Within r²SCAN, MgMoRh2 in P4/mmm, No. 123 is found to have a PDOS(EF) of molybdenum 4d orbitals per eV per atom of Mo of 1.01 and a PDOS(EF) of rhodium 4d orbitals per eV per atom of Rh of 0.51.
Within r²SCAN, TiRh2Ir in P4/mmm, No. 123 is found to have a PDOS(EF) of titanium 3d orbitals per eV per atom of Ti of 0.57, a PDOS(EF) of rhodium 4d orbitals per eV per atom of Rh of 0.56 and a PDOS(EF) of iridium 5d orbitals per eV per atom of Ir of 0.66.
Within r²SCAN, HfCo4Al8 in I4/mmm, No. 139 is found to have a PDOS(EF) of hafnium 5d orbitals per eV per atom of Hf of 0.60, a PDOS(EF) of cobalt 3d orbitals per eV per atom of Co of 0.90 and a PDOS(EF) of aluminum 3p orbitals per eV per atom of Al of 0.21.
Within r²SCAN, RbCoPaS3 in Cmcm, No. 63 is found to have a PDOS(EF) of cobalt 3d orbitals per eV per atom of Co of 0.53, a PDOS(EF) of protactinium 6d orbitals per eV per atom of Pa of 0.17, a PDOS(EF) of protactinium 5f orbitals per eV per atom of Pa of 0.38 and a PDOS(EF) of sulfur 3p orbitals per eV per atom of S of 0.044.
Hf4IrPt3 in Pmm2, No. 25 was studied in r²SCAN, where its PDOS(EF) of hafnium 5d orbitals per eV per atom of Hf equals 0.80, its PDOS(EF) of iridium 5d orbitals per eV per atom of Ir equals 0.24 and its PDOS(EF) of platinum 5d orbitals per eV per atom of Pt equals 0.12.
Ca2PdCu3Sb4 in P-4m2, No. 115 was studied in r²SCAN, where its PDOS(EF) of calcium 3d orbitals per eV per atom of Ca equals 0.22, its PDOS(EF) of palladium 4d orbitals per eV per atom of Pd equals 0.36, its PDOS(EF) of copper 3d orbitals per eV per atom of Cu equals 0.12, its PDOS(EF) of antimony 5s orbitals per eV per atom of Sb equals 0.031 and its PDOS(EF) of antimony 5p orbitals per eV per atom of Sb equals 0.46.
ScFeCo2C in P4/mmm was studied in r²SCAN, where its PDOS(EF) of scandium 3d orbitals per eV per atom of Sc equals 0.057, its PDOS(EF) of iron 3d orbitals per eV per atom of Fe equals 0.46, its PDOS(EF) of cobalt 3d orbitals per eV per atom of Co equals 0.50 and its PDOS(EF) of carbon 2p orbitals per eV per atom of C equals 0.19.
Zr5Ni2Rh in I4/mcm was studied in r²SCAN, where its PDOS(EF) of zirconium 4d orbitals per eV per atom of Zr equals 1.30, its PDOS(EF) of nickel 3d orbitals per eV per atom of Ni equals 0.73 and its PDOS(EF) of rhodium 4d orbitals per eV per atom of Rh equals 0.42.
Within r²SCAN, Mg6Ag3Ga in P21/m, No. 11 is found to have a PDOS(EF) of silver 4d orbitals per eV per atom of Ag of 0.024, a PDOS(EF) of gallium 4s orbitals per eV per atom of Ga of 0.077 and a PDOS(EF) of gallium 4p orbitals per eV per atom of Ga of 0.51.
Within r²SCAN, MnRuIr4 in Pmmm, No. 47 is found to have a PDOS(EF) of manganese 3d orbitals per eV per atom of Mn of 0.49, a PDOS(EF) of ruthenium 4d orbitals per eV per atom of Ru of 0.89 and a PDOS(EF) of iridium 5d orbitals per eV per atom of Ir of 0.90.
Within r2SCAN+rVV10, Ag5BiTe6 in C2/m, No. 12 is found to have a PDOS(EF) of silver 4d orbitals per eV per atom of Ag of 0.17, a PDOS(EF) of bismuth 6s orbitals per eV per atom of Bi of 0.082, a PDOS(EF) of bismuth 6p orbitals per eV per atom of Bi of 0.19, a PDOS(EF) of tellurium 5s orbitals per eV per atom of Te of 0.014 and a PDOS(EF) of tellurium 5p orbitals per eV per atom of Te of 0.81.
hexagonal FeGe in P6/mmm, No. 191 was studied in r²SCAN, where its PDOS(EF) of iron 3d orbitals per eV per atom of Fe equals 0.86, its PDOS(EF) of germanium 4s orbitals per eV per atom of Ge equals 0.061 and its PDOS(EF) of germanium 4p orbitals per eV per atom of Ge equals 0.31.